Computed values

r2SCAN+U gives CoNi₂K₂O₆ (C2/m) a net spin moment of 0.00 μB per atom.
r2SCAN shifted to the HSE06 gap predicts that PtBa₃O₄ (I4/mmm) has a n_o(589 nm) of 2.32 and a refractive index n in the crystallographic c direction at λ = 589 nm of 2.17.
r²SCAN gives K₂Cd(SeO₄)₂·2H₂O (P1̄) an energy above the ground-state hull of 0.0 meV/atom, a cohesive energy of the solid of 3.63 eV per atom and a mass per unit volume of 3.42 g/cm3.
r²SCAN predicts that NiBaAs (P2₁3) has an avg. Bader vol. (Ba) of 26.5 Å³, an avg. Bader vol. (Ni) of 17.3 Å³ and an avg. Bader vol. (As) of 26.0 Å³.
r²SCAN predicts that V₄Zr₂Ge₃C₃ (C2/c) has an EFG V_zz (Zr) of -3.27 ×10²¹ V/m², a η of the EFG at Zr of 0.51, a magnitude of e²qQ/h at the Zr site of 13.9 MHz and a highest nuclear quadrupole resonance frequency of zirconium of 3.99 MHz.
r2SCAN+rVV10 shifted to the HSE06 gap predicts that CdBa₂SbP (P2₁/m) has a refractive index at 52° from [001] at a wavelength of 589 nm of 3.60, a principal refractive index at 589 nm (37° from a) of 3.79 and a RI at 589 nm (along b) of 4.29.
r²SCAN gives Ga₂IrRu (P4/mmm) an average imaginary part of the interband relative permittivity (800–2500 nm) of 9.7.
r²SCAN gives ZnCu₂PdTi (P2₁/m) a per-atom electron population of the occupied Zn(3d) states of 10 and a DOS-weighted average of E − E_F over occupied Zn 3d states of -7.77 eV.